PBEsol (partly with r2SCAN force constants) + T-matrix and Boltzmann transport predicts that Ge on the Zn site (Ge(Zn)) in zinc(II) selenide (zero net charge) (remark: the same calculation in r2SCAN missed its lab check; from a small supercell, whose images affect the defect strongly) has a threshold defect concentration (lowering the lattice thermal conductivity at 300 K by 10%) of 3.4e+18 cm⁻³ and a threshold defect concentration (lowering the lattice thermal conductivity at 300 K by 50%) of 1.4e+20 cm⁻³.